Computed values

| Formula | Symmetry | Functional | Result |
|---|---|---|---|
| NbMn2Pt | P4/mmm | r2SCAN meta-GGA | density of states at the Fermi energy including spin-orbit interaction 0.39 per eV per atom; atomization energy per atom with SOC 4.88 eV/atom |
| Mg4Sn | Imma | r2SCAN meta-GGA | density of states at the Fermi energy including spin-orbit interaction 0.36 per eV per atom |
| MnAu5Bi | P4/mmm | r2SCAN meta-GGA | density of states at the Fermi energy including spin-orbit interaction 0.32 per eV per atom |
| Na2ThUSe4 | P2/m | r2SCAN+rVV10 | density of states at the Fermi energy including spin-orbit interaction 0.51 per eV per atom |
| Y5Sc4Ir4 | I4/m | r2SCAN meta-GGA | density of states at the Fermi energy including spin-orbit interaction 0.96 per eV per atom; atomization energy per atom with SOC 5.48 eV/atom |
| BaSnSb2 | I4/mcm | r2SCAN+rVV10 | density of states at the Fermi energy including spin-orbit interaction 0.15 per eV per atom |
| EuAuAl | Pnma | r2SCAN meta-GGA | density of states at the Fermi energy including spin-orbit interaction 0.86 per eV per atom |
| Ti2PdBi | P-3m1 | r2SCAN+rVV10 | density of states at the Fermi energy including spin-orbit interaction 0.61 per eV per atom |
| Ba2PdSn2 | C2/m | r2SCAN meta-GGA | density of states at the Fermi energy including spin-orbit interaction 0.35 per eV per atom |
| Zr2Au4Zn3 | C2/m | r2SCAN meta-GGA | density of states at the Fermi energy including spin-orbit interaction 0.41 per eV per atom |
| CsNiPaSe3 | P21/m | r2SCAN+rVV10 | density of states at the Fermi energy including spin-orbit interaction 0.45 per eV per atom |
| TiTaNbMo | Imm2 | r2SCAN meta-GGA | density of states at the Fermi energy including spin-orbit interaction 1.03 per eV per atom |
| Ti2Au2In | P4/mbm | r2SCAN meta-GGA | density of states at the Fermi energy including spin-orbit interaction 0.39 per eV per atom |
| TiNb2Ir5 | Pbam | r2SCAN meta-GGA | density of states at the Fermi energy including spin-orbit interaction 0.53 per eV per atom; atomization energy per atom with SOC 6.84 eV/atom |
| BiSc6Te5 | C2/m | r2SCAN+rVV10 | density of states at the Fermi energy including spin-orbit interaction 0.67 per eV per atom |
| ScAu2Zn2Ga2 | R-3m | r2SCAN meta-GGA | density of states at the Fermi energy including spin-orbit interaction 0.28 per eV per atom |